* ZrSSe (P2/m): PBE+D3(BJ) average volume per atom 23.1 Å³ per atom
* rocksalt sodium bromide (Fm-3m), -3.6% biaxial strain in the (001) plane, other dimensions held: DFT-PBEsol total (electronic + ionic) dielectric constant 5.8; vs measured: unstrained NaBr (NaCl type, Fm-3m): static permittivity = 6.4 (infrared reflectivity oscillator fit)
* Ti2TaMoSe8 (Pmm2), -1.2% biaxial strain in the (010) plane: DFT-PBEsol mean density of states in a window of roughly ±0.4 eV centred on EF 0.487 states/eV per atom
* stannite-type Cu2FeGeS4: DFT-PBE computed band-gap energy 0.00 eV
* MgSnS2 (P4mm): rev-vdW-DF2 average volume per atom 24.4 Å³ per atom
* Ti2Zr2MoC5 (R3m), +3% biaxial strain in the (0001) plane: DFT-PBEsol mean density of states in a window of roughly ±0.2 eV centred on EF 0.291 states/eV per atom, strain energy 31.24 meV atom⁻¹, mean in-plane stress σ∥ (positive = tensile) 14.34 GPa
* 1T-SnSe2 (P-3m1), +4.5% shear strain between [1-100] and [11-20]: PBE+D3(BJ) computed Eg (direct) 0.800 eV; vs measured: unstrained SnSe2 (CdI2 type (C6), P-3m1): smallest direct gap = 1.62 eV (direct transition, optical absorption)
* TaSnSe4, atomically thin sheet, +3% uniaxial strain along a shortest lattice vector: PW91 computed band-gap energy 0.00 eV
* ordered Ba0.5Sr0.5MnO3 (P-6m2), spins alternating (0001) planes: DFT-PBEsol computed band-gap energy 1.73 eV
* NbMo3C2N2 (P3m1), +1.2% biaxial strain in the (0001) plane: PET-MAD-S 1.6 (machine-learned potential) strain energy 4.736 meV atom⁻¹, mean in-plane stress σ∥ (positive = tensile) 5.930 GPa
* ordered Sr0.5Ca0.5Zr0.5Ti0.5O3 (F-43m): DFT-PBEsol (remark: doubtful: it includes the strain energy of another functional's geometry) ΔHf -3.26 eV per atom
* Mn4GaP8 (I41/a): DFT-PBE average volume per atom 14.8 Å³ per atom